Calculated properties

We ran r2SCAN + Kubo-Greenwood on PBEsol geometries on antisite disorder in OsSi in Pm-3m (long-range order parameter 0.75, where 1 is ordered and 0 random, atoms at rest, averaged over directions) (remark: not checked against measurements; the true value may be far higher, owing to localization; run without spin, though such a defect may be magnetic; spin-orbit coupling, which is left out, would probably raise it; the lattice partly rebuilt itself on relaxing) and found that its residual resistivity ρ_0 is 336 μΩ cm.
We ran PBEsol + Kubo-Greenwood on randomly placed Si atoms on Ta sites in tantalum disilicide (TaSi2) in P6222 (12.2 per 100 lattice sites, or 37% of the Ta sites, atoms at rest, averaged over directions) (remark: not checked against measurements; the lattice partly rebuilt itself on relaxing) and found that its residual resistivity ρ_0 is 163 μΩ cm and its specific residual resistivity of the defects ρ_0/c is 13 μΩ cm per % of sites.
When randomly placed interstitial C atoms in RhAl in Pm-3m (6.1 per 100 lattice sites, atoms at rest, averaged over directions) is calculated with LDA + Kubo-Greenwood on PBEsol geometries (remark: not checked against measurements; a cell changed shape, which a film might not allow), the residual resistivity ρ_0 is 84.6 μΩ cm and the specific residual resistivity of the defects ρ_0/c is 14 μΩ cm per % of sites.
When randomly placed Ge atoms on Si sites in NiSi2 in Fm-3m (2.9 per 100 lattice sites, or 4% of the Si sites, atoms at rest, averaged over directions) is calculated with LDA + Kubo-Greenwood on PBEsol geometries (remark: not checked against measurements; the extrapolation to zero broadening is over 20% unsure; may be somewhat high, as the method gives the perfect crystal a resistivity too), the residual resistivity ρ_0 is 4.6 μΩ cm and the specific residual resistivity of the defects ρ_0/c is 1.6 μΩ cm per % of sites.
When randomly placed Si atoms on Mo sites in molybdenum disilicide (MoSi2) in I4/mmm (12.2 per 100 lattice sites, or 37% of the Mo sites, atoms at rest, averaged over directions) is calculated with LDA + Kubo-Greenwood on PBEsol geometries (remark: not checked against measurements; the host has few or slow carriers, so it may be off severalfold; the lattice partly rebuilt itself on relaxing), the residual resistivity ρ_0 is 198 μΩ cm and the specific residual resistivity of the defects ρ_0/c is 16 μΩ cm per % of sites.
When randomly placed interstitial O atoms in iridium monosilicide (IrSi) in Pnma (3.0 per 100 lattice sites, atoms at rest, averaged over directions) is calculated with LDA + Kubo-Greenwood on PBEsol geometries (remark: not checked against measurements; part may come from the host's own distortion), the residual resistivity ρ_0 is 199 μΩ cm and the specific residual resistivity of the defects ρ_0/c is 66 μΩ cm per % of sites.
When randomly placed Al atoms on Ti sites in Al2Ti in Cmmm (6.2 per 100 lattice sites, or 19% of the Ti sites, atoms at rest, averaged over directions) is calculated with LDA + Kubo-Greenwood on PBEsol geometries (remark: not checked against measurements), the residual resistivity ρ_0 is 107 μΩ cm and the specific residual resistivity of the defects ρ_0/c is 17 μΩ cm per % of sites.
We ran r2SCAN + Kubo-Greenwood on PBEsol geometries on randomly placed Si atoms on Ti sites in TiSi in Pnma (12.0 per 100 lattice sites, or 24% of the Ti sites, atoms at rest, averaged over directions) (remark: not checked against measurements; may be somewhat high, as the method gives the perfect crystal a resistivity too; the host has few or slow carriers, so it may be off severalfold; the lattice partly rebuilt itself on relaxing) and found that its residual resistivity ρ_0 is 170 μΩ cm and its specific residual resistivity of the defects ρ_0/c is 14 μΩ cm per % of sites.
We ran r2SCAN + Kubo-Greenwood on PBEsol geometries on randomly placed Al atoms on Zr sites in zirconium trialuminide (Al3Zr) in Pm-3m (5.8 per 100 lattice sites, or 23% of the Zr sites, atoms at rest, averaged over directions) (remark: not checked against measurements) and found that its residual resistivity ρ_0 is 61.2 μΩ cm and its specific residual resistivity of the defects ρ_0/c is 11 μΩ cm per % of sites.
When randomly placed P atoms on Ta sites in tantalum (Ta) in Im-3m (6.0 per 100 lattice sites, atoms at rest, averaged over directions) is calculated with LDA + Kubo-Greenwood on PBEsol geometries (remark: not checked against measurements), the residual resistivity ρ_0 is 42.4 μΩ cm and the specific residual resistivity of the defects ρ_0/c is 7.1 μΩ cm per % of sites.
We ran r2SCAN + Kubo-Greenwood on PBEsol geometries on antisite disorder in diplatinum silicide (Pt2Si) in I4/mmm (long-range order parameter 0.75, where 1 is ordered and 0 random, atoms at rest, averaged over directions) (remark: not checked against measurements; spin-orbit coupling, which is left out, would probably raise it; even the perfect host changes shape in PBEsol, so it may not keep this structure; the lattice partly rebuilt itself on relaxing; a cell changed shape, which a film might not allow) and found that its residual resistivity ρ_0 is 110 μΩ cm.
We ran r2SCAN + Kubo-Greenwood on PBEsol geometries on randomly placed Ti vacancies in titanium disilicide (TiSi2) in Cmcm (6.1 per 100 lattice sites, or 18% of the Ti sites, atoms at rest, averaged over directions) (remark: not checked against measurements) and found that its residual resistivity ρ_0 is 165 μΩ cm and its specific residual resistivity of the defects ρ_0/c is 27 μΩ cm per % of sites.